Calculated properties

Calculations on ScAu8Ag2 in C2/m with PBEsol yield an atomic volume of 17.1 Å³/atom.
Calculations on substitutional aluminum on the tungsten site (Al_W) (next to 6 Se) in NbW3S2Se6 in Imm2 (1 out of 6) with HSE06+D3(BJ) (remark: doubtful: it includes the strain energy of another functional's geometry) yield a substitution energy E_sub of 3.04 eV.
Calculations on a two-dimensional crystal of SnTeS4 in Pmn2_1 (thickness 1 layer) with HISS yield a computed smallest valence-to-conduction band gap at the same k-point of 1.809 eV and a harmonic average of the effective mass of holes over crystal directions of 0.477 m₀.
Calculations on substitutional lead on the arsenic site (Pb_As) in Cu5SnAs in P4/mmm (1 out of 4) with r²SCAN yield a density of states within about 0.4 eV of the Fermi energy of 0.290 states/eV per atom.
With SG4, we obtain for CuGa2AsSe2 in Cmc2_1 a computed smallest valence-to-conduction band gap at the same k-point of 0.245 eV.
Calculations on substitutional copper on the manganese site (Cu_Mn) (site 2 of 3) in TaMn5Al4 in P4/mmm (1 out of 20) with r²SCAN (remark: doubtful: the cells may be in different spin or electronic states, so their differences needn't come from the stated change) yield a lattice parameter c of 14.85 Å and an atomic volume change ΔΩ/Ω_0 of 2.863 %.
With PBEsol+DMFT, we obtain for NbCuSe2 in P6_3mc a largest long-lived d-shell local moment in the paramagnetic state of 0.000 μB and an instantaneous d-shell moment (maximum over sites) of 1.703 μB.
Calculations on the Al3P2Sb(010) surface in Imm2 (12.1 Å thick layer) with HSE06 yield a computed bandgap energy of 0.91 eV.
Calculations on the SrZn2Al5(010) surface in Immm (7.3 Å thick layer) with r²SCAN yield a work function Φ of 3.90 eV.
With r2SCAN0, we obtain for a neutral missing antimony atom (v_Sb) (8-fold site) in KMg4Sb3 in P4/mmm (32-atom host supercell) (remark: doubtful) a computed widest band gap in the vicinity of the Fermi level of 0.783 eV, a computed energy of the lowest unoccupied state relative to the highest occupied state of 0.783 eV and a net magnetic moment of the simulation cell (spin only) of 1 μB.
With SG4, we obtain for substitutional tungsten on the gold site (W_Au) in delta-AuSn in P6_3/mmc (1 out of 16) (remark: doubtful: it includes the strain energy of another functional's geometry) a substitution energy E_sub of 2.47 eV.
With r²SCAN, we obtain for substitutional rhenium on the zirconium site (Re_Zr) in Zr3O in P6_322 (1 out of 18) a substitution energy E_sub of 2.25 eV.
With r²SCAN, we obtain for neutral aluminum on the nickel site (Al_Ni) (site 1 of 4) in PtNi4CuAl6 in P4mm (relative to the pure elements, supercell of 24 atoms) an E_f of 2.04 eV.
Calculations on the (100) surface of YMn2Ge2 in I4/mmm (5.8 Å film) with PBEsol+DMFT yield a largest long-lived d-shell local moment in the paramagnetic state of 3.023 μB and an instantaneous d-shell moment (maximum over sites) of 3.281 μB.
Calculations on substitutional niobium on the iron site (Nb_Fe) in CsCl-type iron monoaluminide (1 out of 16) with rMS-RPBEl (remark: doubtful: it includes the strain energy of another functional's geometry) yield a substitution energy E_sub of 0.05 eV.
With r²SCAN, we obtain for substitutional lead on the germanium site (Pb_Ge) in stannite Cu2HgGeS4 (1 out of 4) a lattice constant a of 5.541 Å, a lattice parameter c of 10.66 Å, a doped-site bond distance d_avg, averaged over the 4 nearest neighbours of 2.549 Å and an atomic volume change ΔΩ/Ω_0 of 2.829 %.